First-principles data

compound, case, theory, remark, log10 of the relative uptake rate on Ru(0001) versus Si3N4 at 150 °C, log10 of the relative uptake rate on Ru(0001) versus Si3N4 at 250 °C, log10 of the relative uptake rate on Ru(0001) versus Si3N4 at 350 °C
bare Ru(0001) versus amorphous Si3N4 with 4.3 NH2 and 4.3 NH per nm², "initial uptake of tris(acetylacetonato)ruthenium with no inhibitor, precursor at 10 Pa", transition-state theory on rev-vdW-DF2//r²SCAN+rVV10 (no better than guessing on published processes), "this method missed its lab check on sticking probabilities; first steps on ideal surfaces, not a film's selectivity; one patch of a glass that a learned potential made; the slab has a lower form; this approach missed its lab check on selectivity; uptake on Ru(0001) may be too high", 16.0, 14.4, 13.3